Calculated properties

According to r2SCAN+rVV10, a free-standing (001) slab of monoclinic (P21/c) ZrO2 with 6 cation layers (after adsorption of 1 H2O per 27 Å² on each of the two surfaces) (remark: not checked against measurements) has a surface stress component parallel to the 5.13 Å lattice vector (positive = tensile) of 0.28 N/m, a surface stress perpendicular to the 5.13 Å cell edge (tensile positive) of 1.47 N/m and an absolute off-diagonal component of the surface stress tensor, with one axis along the 5.13 Å cell edge of 0.59 N/m.